Calculated properties

DFT-r2SCAN predicts that Zn2ScPd3 (space group No. 123) has a calculated band gap of 0.00 eV.